First-principles data

According to DFT-r2SCAN, In6MgCa (No. 123) has a ρ × λ (worst axis) of 10.4 ×10⁻¹⁶ Ω m².
According to r2SCAN+rVV10, K2TlBi (Pbcm) has a ρ × λ (worst axis) of 383 ×10⁻¹⁶ Ω m².
According to DFT-r2SCAN, Sc2FeRu2Rh3B2 (Pbam) has a ρ × λ (worst axis) of 41.9 ×10⁻¹⁶ Ω m².
At the DFT-r2SCAN level, CuPd6Fe2 (No. 69) shows a ρ × λ (worst axis) of 12.6 ×10⁻¹⁶ Ω m² and a transport spin polarization Pt of 63 %.
At the DFT-r2SCAN level, InAuMgCa (No. 12) shows a ρ × λ (worst axis) of 22.7 ×10⁻¹⁶ Ω m².
At the DFT-r2SCAN level, FeTa2B2 (No. 65) shows a ρ × λ (worst axis) of 40.4 ×10⁻¹⁶ Ω m².
According to DFT-r2SCAN, In2NiLa (No. 63) has a ρ × λ (worst axis) of 22.6 ×10⁻¹⁶ Ω m².
At the DFT-r2SCAN level, Be8PtTi3 (No. 160) shows a ρ × λ (worst axis) of 86.9 ×10⁻¹⁶ Ω m².